compound	space group	case	theory	remark	result	experiment
Zn2GePbP4	I-4	-	PBEsol	-	calculated band-gap energy 0.40 eV	-
ScAgSe2	C2/m	-	PBEsol	-	lowest optical phonon frequency at Γ (imaginary shown as negative) 48.96 cm⁻¹	-
BI3	P63/m	at 2 GPa	HSE06+D3	-	effective mass of electrons 1.06 m0	-
orthorhombic tridymite (SiO2)	C2221	-	N12	-	effective mass of electrons 0.62 m0	SiO2 (amorphous): electron mass 0.5 m_e (film, tunnelling effective mass, thermally grown thin oxide, Fowler-Nordheim tunnelling)
Ti4MoCN2	P-6m2	-	MACE-MPA-0 (machine-learned potential)	without LO-TO splitting	ω_max(Γ) 560 cm⁻¹	-
CuAgCdSiSe2Te2	Ama2	-	HSE06	-	atomic volume 27.0 A^3/atom	-
fluorite-type PtAl2	-	+2% [111] uniaxial strain, lateral dimensions fixed	LAK	-	density of electronic states g(E) within roughly 0.2 eV on either side of the Fermi level 0.382 states/eV per atom; average Fermi velocity 10.29 10⁵ m/s; strain-induced change in total energy 4.619 meV per atom; uniaxial tensile stress (negative in compression) 4.122 GPa	-
HfSn4Se10	P-3m1	-3% uniaxial strain along [1-100]	rev-vdW-DF2	doubtful: the gap is so narrow that the bands may be crossed or inverted	calculated minimum vertical band gap 0.681 eV	-